crystal  symmetry  system  method  result
(100)-oriented Ag2Al2La surface  #139  6.7 Å thick layer  r²SCAN  surface energy per unit area 1.2 J/m2
La2Te5  Cmcm  -  rMS-RPBEl  D(E) averaged from about 0.4 eV below to about 0.4 eV above EF 0.227 states/eV per atom